harmonic transition-state theory on rev-vdW-DF2 run on CH3CH2CH3* → CH3CH2CH2* + H* on the Ni/Si-terminated NiSi(010) surface (lattice parameters b < a < c) (remark: this method missed its lab check on barriers) finished: 200 °C forward rate constant, log10(k/s⁻¹) = -0.2, 300 °C forward rate constant, log10(k/s⁻¹) = 1.9, 400 °C forward rate constant, log10(k/s⁻¹) = 3.3, common logarithm of the rate constant of the back reaction in s⁻¹ per site, at 300 °C and unit coverages = -2.1, base-10 logarithm of the reactive sticking coefficient at 300 °C = -10.7
DFT (r2SCAN) run on hexagonal La2O3 (P-3m1), migration of the sodium interstitial, path: the lowest for long-range travel within one plane, charge +1 (remark: not checked against measurements) finished: lowest principal component of the activation elastic dipole tensor, transition state minus the orientation average of the ground state (positive if the crystal expands) = 3.1 eV, intermediate principal value of the saddle-point elastic dipole tensor relative to the orientation-averaged ground state (positive = expansive) = 6.0 eV, largest eigenvalue of ΔPij = Pij(saddle) − ⟨Pij(ground state)⟩ averaged over orientations (positive for lattice expansion) = 16.0 eV
RPBE run on isolated F adatom on Ag(111) (remark: not checked against measurements) finished: adsorption energy relative to the free atom (negative = bound) = -3.369 eV
DFT (r2SCAN) run on bare Si(100), with buckled dimers (p(2×2)), recoil ejection of Si from the surface, kick along the outward normal to the Si atom, which has 3 Si-Si bonds to the surface and is outermost, 1.18 nm² cell at 0 K (remark: this method missed its lab check on differences between elements' cohesive energies) finished: frozen-geometry removal energy E_rem of neutral Si = 6.34 eV
HSE06 on r²SCAN geometries run on amorphous In-Ga-Zn oxide (In:Ga:Zn = 1:3:2), O atom (bonded to 1 In, 2 Ga and 1 Zn; 3.81 Å from the defect) at an O vacancy (charge 0; the missing O was bonded to 3 In and 1 Ga; nearest metals Ga at 1.7 Å, In at 2.2 Å, In at 2.5 Å, In at 2.6 Å and Zn at 3.1 Å) (remark: such values missed their lab check; a learned potential made the glass) finished: NQCC C_Q for ¹⁷O = 3.17 MHz
ωB97M-V/C-PCM//B3LYP-D4 run on the aqueous reaction HF + Zn(OH)(OGa(OH)2(H2O))(H2O)2 → Ga(OH)3(H2O) + ZnF(OH)(H2O)2, undissociated molecules at 1 mol/L in pure water, no explicit solvent (remark: checked against only a few measurements) finished: Gibbs free energy of reaction at 25 °C = 30.3 kJ/mol
CCSD(T)//ωB97X-D3(BJ) run on gaseous ZrF2(OH)2, name: difluorodihydroxozirconium (remark: not checked against measurements; the ion is at best metastable) finished: vertical detachment energy of the anion = 1.19 eV
DFT (LDA) run on wurtzite Al0.75Sc0.25N with oxygen substituted on 6.25% of anion sites and a compensating cation-vacancy concentration of 2.08% of cation sites, (0001) film at -1% biaxial strain, one quasi-random Al35Sc12N45O3 cell (remark: not checked against measurements) finished: static k value perpendicular to the c-axis at fixed strain = 9.09, static relative permittivity εr along c at constant strain = 11.65
PBE0-D3(BJ)//ωB97X-D3(BJ) run on the gas-phase dissociation SiMe2(NC4H8) → SiMe2 + NC4H8, ligand: pyrrolidino (remark: not checked against measurements) finished: 0 K bond dissociation energy = 2.93 eV
DFT (r2SCAN) run on InGaZnO4 (P2/m), (Si_Ga + Li_Zn) complex, Ga and Zn ordered in rows, charge 0, C1 symmetry, local vibrational mode: the highest of 4 (remark: its lab check passed, but had no case like this) finished: harmonic vibrational frequency = 903 cm^-1, wavenumber ν̃ in the harmonic approximation (Si-30 replacing Si-28 on the defect's Si site) = 890 cm^-1
ωB97M-V without VV10//ωB97X-D3(BJ) run on gaseous B(CF3), name: (trifluoromethyl)boron finished: dipole moment = 0.05 D
one-shot HSE06 on r²SCAN+rVV10 orbitals and geometries run on free-standing HfO2 slab (parent phase: monoclinic P21/c, orientation: (-111), cation layers: 3), with 4 × (O replaced by 2 F) on each face per 44 Å² cell (remark: not checked against measurements; the k-mesh can miss a band edge) finished: electron affinity (EA) based on the bulk conduction band edge, averaged over the top and bottom surfaces = 4.85 eV
DFT (PBEsol) run on boron-doped wurtzite AlN (16.7% of cation sites), (0001) film at -1% biaxial strain, one quasi-random Al40B8N48 cell, single domain (remark: not checked against measurements) finished: e31 piezoelectric coefficient = -0.61 C/m², e15 piezoelectric coefficient = -0.32 C/m², piezoelectric modulus e31,f of a laterally clamped film = -0.92 C/m²
HSE06 (partly with r²SCAN force constants) + T-matrix and Boltzmann transport run on AlSb (F-43m), Ga on Al's site, neutral, 1e20 defects/cm³, 300 K, relaxation-time approximation (remark: the same calculation in r2SCAN missed its lab check) finished: frequency below which phonons carry 50% of the heat = 1.7 THz, Λph at 50% cumulative κph = 270 nm
ωB97M-V//ωB97X-D3(BJ) run on gas-phase dissociative electron attachment e⁻ + Ru(acac)(cod) → Ru(cod) + acac⁻, acac: acetylacetonato, cod: 1,5-cyclooctadiene (remark: not checked against measurements) finished: thermochemical threshold Eth(0 K) = 1.55 eV
transition-state theory on optB88-vdW//r²SCAN+rVV10 run on Si0.5Ge0.5(100)-(2×1), with one H on each dimer atom, reaction Si-H* + BuSH → Si-SBu* + H2 (BuSH = butanethiol), 1.22 nm² cell, gas at 10 Pa (remark: r2SCAN+rVV10 missed its lab check on sticking probabilities; one random arrangement of the alloy) finished: activation energy for reaction out of the adsorbed state from the Arrhenius equation at 250 °C = 1.44 eV, log10 of the rate constant from the adsorbed state in s⁻¹ at 250 °C = -1.9, log10 of the rate constant of the reverse reaction in s⁻¹ at 250 °C = -9.2, log10 of the reaction probability at 250 °C = -14.7
DFT (PBEsol) run on a 6-atom Ru cluster on bare WC(0001), ending in W, lowest form found, unreacted with the surface (remark: the same calculation in r2SCAN+rVV10 missed its lab check; a larger cell may hold a lower, longer shape) finished: reaction energy for dissociation into adsorbed fragments of 4 and 2 atoms = 1.66 eV
hybrid DFT (HSE06) run on oxygen vacancy with 2 adjacent Hf replaced by 2 Al near the interface between amorphous HfO2 and amorphous In3GaZn2O8, 0.1 Å into the amorphous HfO2 from interface 1 (remark: one site in one model) finished: net spin magnetic moment in charge state +2 = 0.00 μ_B
DFT (r2SCAN) run on sinoite (Si2ON2), Ru_Si finished: Ru–O nearest-neighbour bond length for charge +1 = 1.81 Å, Ru displacement from the ideal lattice site, charge state +1 = 0.18 Å, Ru–O nearest-neighbour bond length for charge 0 = 1.84 Å, Ru displacement from the ideal lattice site, charge state 0 = 0.25 Å, Ru–O nearest-neighbour bond length for charge -1 = 1.95 Å, Ru displacement from the ideal lattice site, charge state -1 = 0.35 Å
B2GP-PLYP-D3(BJ)//ωB97X-D3(BJ) run on gas-phase dissociative electron attachment e⁻ + Nb(NtBu)(NEt2) → Nb(NtBu) + NEt2⁻ (remark: not checked against measurements; a ground state's spin is unsure) finished: thermochemical threshold Eth(0 K) = 2.79 eV
DFT (PBEsol) run on polar orthorhombic (Pca21) Hf0.5Zr0.5O2 with La on 6.25% of the cation sites, Al on 6.25% of the cation sites and compensating vacancies on 3.12% of the O sites, stress-free, one quasi-random Hf14Zr14La2Al2O62 cell (remark: the polar phase is strongly distorted) finished: mean static k value at fixed strain = 30.1, εa at fixed strain (static, long axis) = 21.8, low-frequency dielectric constant along [010], clamped cell = 28.6, clamped static relative permittivity along the polar axis c = 39.9
DFT (r2SCAN) run on random zinc-blende Zn0.5Cd0.5Se alloy finished: mean QTAIM (Bader) charge of Zn = 0.84 e, mean QTAIM (Bader) charge of Cd = 0.81 e, mean QTAIM (Bader) charge of Se = -0.83 e
ωB97M-V/SMD//B3LYP-D4 run on the first intermediate in the aqueous cleavage of the Si-O bond of SiF3-OSiH3 (a cluster model of SiO2) by HO2⁻ (keeping its O-O bond), 3 further explicit waters, etchant at 1 mol/L, associative path; at this point: adduct finished: Wiberg bond order (WBO) of the silicon–oxygen bond to the leaving group = 0.68, IAO net charge q(Si) of the central atom = 1.99 e, intrinsic atomic orbital (IAO) charge of the departing oxygen = -1.03 e
DFT (r2SCAN) run on a Ga dangling bond (backed by three N) near the interface of SiO2 on the polar faces of GaN, 0.7 Å into the GaN from interface 1, the Ga face, (0001), of GaN against SiO2, total charge 0, reaction: Ga• + H2O → Ga-OH + H (remark: one path at one site in one model; the released atom ends up bonded, not free; more than one step, with one saddle converged; not checked against measurements) finished: barrier for the forward reaction = 1.69 eV
hybrid DFT (HSE06) run on α-quartz SiO2, (V_O + Mg_Si) complex, charge +1, spin 1/2, about C1 symmetry (remark: HSE06, which gave the structure, may spread the hole too far) finished: combined contribution of all magnesium atoms to the net spin magnetisation = -0.01 electrons, combined contribution of all oxygen atoms to the net spin magnetisation = 1.02 electrons, combined contribution of all silicon atoms to the net spin magnetisation = -0.01 electrons
ωB97X-D3(BJ) run on gas-phase complex formed between NbCl5 and (CH3)3CNH2 before protolysis releases HCl and leaves Nb((CH3)3CNH)Cl4, singlet finished: Nb–Cl separation for the bond that undergoes scission in the reaction = 2.32 Å, Mayer bond order for the niobium–chlorine bond that undergoes cleavage in the reaction = 1.11, H–N separation for the bond that undergoes scission in the reaction = 1.02 Å, Mayer bond order for the hydrogen–nitrogen bond that undergoes cleavage in the reaction = 0.95, r(Nb–N) for the bond made in the reaction = 2.35 Å, Nb–N Mayer BO (bond made in the reaction) = 0.41
rev-vdW-DF2 run on cyclo[C(CH2CH3)(SiCl)CHCHCHCH]* → EtCp* + SiCl* on Si-terminated CoSi2(111) (remark: this method missed its lab check) finished: ETS − EIS, with the adsorbed reactant as initial state = 0.90 eV
HSE06 on r²SCAN geometries run on amorphous Ga-Zn-O with Ga:Zn = 1:2, O atom (neighbours Zn at 1.97 Å (which has 4 O), Zn at 1.98 Å (4 O), Zn at 1.99 Å (5 O), Zn at 2.06 Å (4 O); 2.74 Å from the defect) at an O vacancy (charge +1; the missing O was bonded to 1 Ga and 2 Zn; nearest metals Zn at 1.4 Å, Ga at 1.8 Å, Zn at 3.0 Å, Zn at 3.3 Å and Ga at 3.4 Å) (remark: not checked against measurements; a learned potential made the glass; this form is never the stable one in HSE06) finished: ¹⁷O Fermi contact term = -38.4 MHz, principal value of A(¹⁷O) with the smallest magnitude = -28.6 MHz, ¹⁷O hyperfine tensor eigenvalue of second-largest magnitude = -28.9 MHz, principal value of A(¹⁷O) with the largest magnitude = -57.8 MHz
DFT (PBEsol) run on β-Ga2O3, C_O, threefold (two tetrahedral Ga neighbors) O site, neutral, C relaxed off the site finished: on-site force constant of C along the softest direction = 17.1 eV/Å², on-site force constant of C along the intermediate principal axis = 23.7 eV/Å², maximum principal value of the onsite force-constant tensor Φii of the carbon atom = 25.6 eV/Å²
DFT (r2SCAN) run on monoclinic ZrO2, Mg_i finished: Bader charge of the Mg atom in charge state +2 = 1.72 e
HISS run on 4H-SiC (P63mc), (V_C + V_C) complex, on the quasi-cubic site of C and the quasi-cubic site of C, net spin 0 μB at charge 0 and 1 μB at charge -1 (remark: such values missed their lab check) finished: emission FWHM at 0 K for electron capture in charge state 0 = 0.35 eV, full width at half maximum of the emission band at 0 K for hole capture at charge -1 = 0.39 eV
r²SCAN+rVV10//rev-vdW-DF2 run on dissociation of CH2C* into CHC* and H* on N-terminated ε-TaN(10-11) (remark: not checked against measurements) finished: reaction energy at infinite separation of the adsorbed species = -0.58 eV